Simulation summary

Pu2Ni4GaSi3 (P-4m2) / DFT (r2SCAN) / plasma frequency 2.31 eV / v_F,rms 1.84 ×10⁵ m/s / resistivity–mean free path product (ρλ) 19.0 ×10⁻¹⁶ Ω m² / lowest free-carrier plasma energy 1.21 eV / plasma frequency along the direction where it is highest 2.70 eV / resistivity × MFP along the best axis 14.5 ×10⁻¹⁶ Ω m²
InGa5As4 (R3m) / r2SCAN+rVV10 / plasma frequency 2.91 eV / v_F,rms 10.2 ×10⁵ m/s / resistivity–mean free path product (ρλ) 59.4 ×10⁻¹⁶ Ω m² / lowest free-carrier plasma energy 0.38 eV / plasma frequency along the direction where it is highest 3.55 eV / resistivity × MFP along the best axis 39.8 ×10⁻¹⁶ Ω m²
HoFe4Al8 (I4/mmm) / DFT (r2SCAN) / plasma frequency 3.96 eV / v_F,rms 4.36 ×10⁵ m/s / resistivity–mean free path product (ρλ) 15.4 ×10⁻¹⁶ Ω m² / lowest free-carrier plasma energy 3.03 eV / plasma frequency along the direction where it is highest 4.36 eV / resistivity × MFP along the best axis 12.8 ×10⁻¹⁶ Ω m²
Mg10Ag3Ga3 (P-62m) / DFT (r2SCAN) / plasma frequency 4.42 eV / v_F,rms 7.82 ×10⁵ m/s / resistivity–mean free path product (ρλ) 21.0 ×10⁻¹⁶ Ω m² / lowest free-carrier plasma energy 4.39 eV / plasma frequency along the direction where it is highest 4.47 eV / resistivity × MFP along the best axis 20.2 ×10⁻¹⁶ Ω m²
Pd8Ge2Se (C2/m) / DFT (r2SCAN) / plasma frequency 4.03 eV / v_F,rms 5.43 ×10⁵ m/s / resistivity–mean free path product (ρλ) 17.4 ×10⁻¹⁶ Ω m² / lowest free-carrier plasma energy 3.13 eV / plasma frequency along the direction where it is highest 4.43 eV / resistivity × MFP along the best axis 14.1 ×10⁻¹⁶ Ω m²
Y2Ru (I4/mmm) / r2SCAN+rVV10 / plasma frequency 3.67 eV / v_F,rms 5.73 ×10⁵ m/s / resistivity–mean free path product (ρλ) 21.6 ×10⁻¹⁶ Ω m² / lowest free-carrier plasma energy 3.10 eV / plasma frequency along the direction where it is highest 4.59 eV / resistivity × MFP along the best axis 14.9 ×10⁻¹⁶ Ω m²
Sc5Rh2PdIn2 (P4/mbm) / DFT (r2SCAN) / plasma frequency 2.77 eV / v_F,rms 2.94 ×10⁵ m/s / resistivity–mean free path product (ρλ) 21.8 ×10⁻¹⁶ Ω m² / lowest free-carrier plasma energy 2.28 eV / plasma frequency along the direction where it is highest 3.55 eV / resistivity × MFP along the best axis 16.8 ×10⁻¹⁶ Ω m²
Pd4Au5Ga (C2/m) / DFT (r2SCAN) / plasma frequency 5.49 eV / v_F,rms 8.28 ×10⁵ m/s / resistivity–mean free path product (ρλ) 14.5 ×10⁻¹⁶ Ω m² / lowest free-carrier plasma energy 5.04 eV / plasma frequency along the direction where it is highest 6.00 eV / resistivity × MFP along the best axis 12.8 ×10⁻¹⁶ Ω m²
CaAg3Zn (I4mm) / DFT (r2SCAN) / plasma frequency 5.77 eV / v_F,rms 8.32 ×10⁵ m/s / resistivity–mean free path product (ρλ) 13.5 ×10⁻¹⁶ Ω m² / lowest free-carrier plasma energy 5.53 eV / plasma frequency along the direction where it is highest 6.23 eV / resistivity × MFP along the best axis 11.9 ×10⁻¹⁶ Ω m²
Fe2Co (P2_1/m) / DFT (r2SCAN) / plasma frequency 6.50 eV / v_F,rms 7.17 ×10⁵ m/s / resistivity–mean free path product (ρλ) 9.97 ×10⁻¹⁶ Ω m² / lowest free-carrier plasma energy 6.33 eV / plasma frequency along the direction where it is highest 6.63 eV / resistivity × MFP along the best axis 9.17 ×10⁻¹⁶ Ω m²
ScZr2Ni3 (P4/mmm) / DFT (r2SCAN) / plasma frequency 5.23 eV / v_F,rms 4.35 ×10⁵ m/s / resistivity–mean free path product (ρλ) 8.25 ×10⁻¹⁶ Ω m² / lowest free-carrier plasma energy 4.26 eV / plasma frequency along the direction where it is highest 5.65 eV / resistivity × MFP along the best axis 7.17 ×10⁻¹⁶ Ω m²
CaAuZn4 (Cmcm) / DFT (r2SCAN) / plasma frequency 5.60 eV / v_F,rms 7.01 ×10⁵ m/s / resistivity–mean free path product (ρλ) 11.9 ×10⁻¹⁶ Ω m² / lowest free-carrier plasma energy 5.39 eV / plasma frequency along the direction where it is highest 6.00 eV / resistivity × MFP along the best axis 10.9 ×10⁻¹⁶ Ω m²
BaRhIn3 (Pnma) / DFT (r2SCAN) / plasma frequency 3.33 eV / v_F,rms 4.71 ×10⁵ m/s / resistivity–mean free path product (ρλ) 22.0 ×10⁻¹⁶ Ω m² / lowest free-carrier plasma energy 2.89 eV / plasma frequency along the direction where it is highest 4.07 eV / resistivity × MFP along the best axis 14.9 ×10⁻¹⁶ Ω m²
Ta2Pd9Ga (P4/mmm) / DFT (r2SCAN) / plasma frequency 2.52 eV / v_F,rms 2.46 ×10⁵ m/s / resistivity–mean free path product (ρλ) 22.2 ×10⁻¹⁶ Ω m² / lowest free-carrier plasma energy 1.96 eV / plasma frequency along the direction where it is highest 2.76 eV / resistivity × MFP along the best axis 18.1 ×10⁻¹⁶ Ω m²
Co4Cu (I4/m) / DFT (r2SCAN) / plasma frequency 7.02 eV / v_F,rms 5.07 ×10⁵ m/s / resistivity–mean free path product (ρλ) 7.16 ×10⁻¹⁶ Ω m² / lowest free-carrier plasma energy 6.90 eV / plasma frequency along the direction where it is highest 7.25 eV / resistivity × MFP along the best axis 5.69 ×10⁻¹⁶ Ω m²
YNb2Ge2 (I4/mmm) / DFT (r2SCAN) / plasma frequency 4.00 eV / v_F,rms 6.21 ×10⁵ m/s / resistivity–mean free path product (ρλ) 20.8 ×10⁻¹⁶ Ω m² / lowest free-carrier plasma energy 2.41 eV / plasma frequency along the direction where it is highest 4.60 eV / resistivity × MFP along the best axis 16.8 ×10⁻¹⁶ Ω m²